Crystal & Space group & Case & Theory & Result \\
\hline
CsKZn$_{2}$As$_{2}$ & P$\bar{3}$m1 & (11$\bar{2}$0) surface plane, 4.2 Å film & HSE12 & electron affinity (EA) 1.36 eV \\
WTi$_{3}$C$_{4}$ & I4/mmm & (100) surface plane, 10.7 Å film & HSE12s & calculated electronic band gap 0.00 eV \\
RhCu$_{8}$ & I4/mmm & (110) surface plane, 5.4 Å film & PBEsol & γ$_{surf}$ 1.87 J m-2 \\
Zr$_{2}$Pt$_{3}$Se$_{10}$ & C2/m & - & r2SCAN+rVV10 & directional harmonic mean hole mass ⟨1/m$_{h}$*⟩⁻¹ 1.129 m_0 \\